DFT results

Calculations on SnMg2GeN4 in Pc with DFT-PBEsol yield a hole conductivity effective mass (directional harmonic mean) of 0.487 m0.